Calculated properties

When NbMoB3 [Cmcm] is calculated with r²SCAN, the D_calc is 7.61 g/cc, the formation energy ΔE_cp relative to the most competing phases is -6 meV/atom, the energy of cohesion is 6.80 eV per atom and the density of states at the Fermi level is 0.33 per eV per atom. When TaZn2Al [P4/mmm] is calculated with r²SCAN, the D_calc is 9.43 g/cc, the formation energy ΔE_cp relative to the most competing phases is 43 meV/atom, the energy of cohesion is 3.83 eV per atom and the density of states at the Fermi level is 0.20 per eV per atom. When chalcopyrite zinc tin arsenide (treated as non-magnetic) is calculated with r²SCAN, the D_calc is 5.48 g/cc and the energy of cohesion is 2.86 eV per atom. In experiments on ZnSnAs2 (chalcopyrite, I-42d), the density is 5.53 g/cm³ (pycnometric). We ran r²SCAN+rVV10 on Cd(SH)Cl [P63mc] and found that its D_calc is 3.73 g/cc, its formation energy ΔE_cp relative to the most competing phases is 48 meV/atom and its energy of cohesion is 2.78 eV per atom. We ran r²SCAN+rVV10 on Zr5CuSb3 [P63/mcm] and found that its D_calc is 7.94 g/cc, its formation energy ΔE_cp relative to the most competing phases is -63 meV/atom, its energy of cohesion is 5.52 eV per atom and its density of states at the Fermi level is 0.45 per eV per atom. When Cu3SbTe4 [I-42m] is calculated with HSE06+D3, the D_calc is 6.44 g/cc and the formation energy ΔE_cp relative to the most competing phases is 55 meV/atom. We ran r²SCAN on ScMoB2 [Amm2] and found that its D_calc is 5.91 g/cc, its formation energy ΔE_cp relative to the most competing phases is 53 meV/atom, its energy of cohesion is 6.13 eV per atom and its density of states at the Fermi level is 0.35 per eV per atom. We ran r²SCAN on Nb3GaN [Cmcm] and found that its D_calc is 8.29 g/cc, its formation energy ΔE_cp relative to the most competing phases is 8 meV/atom, its energy of cohesion is 6.19 eV per atom and its density of states at the Fermi level is 0.45 per eV per atom. When Pb2HgO2(SO4) [P-1] is calculated with r²SCAN, the D_calc is 7.40 g/cc, the formation energy ΔE_cp relative to the most competing phases is -10 meV/atom and the energy of cohesion is 3.92 eV per atom. When Hg3BeS4 [I-42m] is calculated with r²SCAN, the D_calc is 6.85 g/cc, the formation energy ΔE_cp relative to the most competing phases is 51 meV/atom and the energy of cohesion is 2.55 eV per atom. We ran r²SCAN on wolframite-type magnesium tungstate and found that its D_calc is 6.89 g/cc, its formation energy ΔE_cp relative to the most competing phases is -99 meV/atom and its energy of cohesion is 6.16 eV per atom. As measured, it has a density of 6.8 g/cm³ (monoclinic). When RbScSe2 [R-3m] is calculated with r²SCAN+rVV10, the D_calc is 4.42 g/cc, the formation energy ΔE_cp relative to the most competing phases is -64 meV/atom and the energy of cohesion is 4.48 eV per atom.